{"compound": "Al8Y3Tb", "space_group": "#160", "method": "r²SCAN", "remark": "4f levels left out", "calculated band gap E_g [eV]": 0.0}
{"compound": "Mo2TaCrMg2Ba6O18", "space_group": "#71", "method": "r2SCAN+U", "modulus of rigidity [GPa]": 88, "E-modulus [GPa]": 220}